First-principles data

the gas-phase dissociative electron attachment e⁻ + WO2Br → WOBr + O⁻ was studied in PBE0-D3(BJ)//ωB97X-D3(BJ) (remark: not checked against measurements), where its thermochemical reaction threshold ΔE(0 K) equals 5.56 eV.